Simulation summary

MgV2O6 in P2_1, monoclinic
functional: r²SCAN
D_calc: 3.66 g/cm^3

Ca2Cu2Si in C2/c, monoclinic
functional: r²SCAN
elastic constant C46: 5.2 GPa

HfCoNiPt in Pmmm, orthorhombic
functional: r²SCAN
electron occupation of the 5d subshell per hafnium atom: 3.1
mean energy of the filled hafnium 5d states measured from the Fermi level: -3.53 eV
electron occupation of the 3d subshell per cobalt atom: 7.9
mean energy of the filled cobalt 3d states measured from the Fermi level: -1.94 eV
electron occupation of the 3d subshell per nickel atom: 8.8
mean energy of the filled nickel 3d states measured from the Fermi level: -2.18 eV

NaSmCoWO6 in P21
functional: r2SCAN+U
elastic constant C46: -0.5 GPa

Fe6Ni5Cu in Cmmm, orthorhombic
functional: r²SCAN
remark: metallic, and in good metals electrons carry most of the heat
Pugh's ratio B/G: 2.32
speed of sound (longitudinal): 5.93 km/s
vt: 3.10 km/s
average sound velocity: 3.47 km/s
Debye temperature TD: 461 K
glass limit of κ_lat: 1.3 W/m·K

La4AuAl3 in P4/mmm, tetragonal
functional: r²SCAN
partial DOS of La 5d states at EF per eV and La atom: 0.87
partial DOS of La 4f states at EF per eV and La atom: 0.092
partial DOS of Au 5d states at EF per eV and Au atom: 0.18
partial DOS of Al 3p states at EF per eV and Al atom: 0.43

PdAu2Sn2Sb2 in C2/m, monoclinic
functional: r²SCAN
Re εr at 633 nm wavelength: -14
optical dielectric constant (imaginary part, 633 nm): 26

Ti3Cu3Ga2 in Pmmm
functional: r²SCAN
μ0M: 0.17 T
spin polarization ratio at the Fermi level: 2 %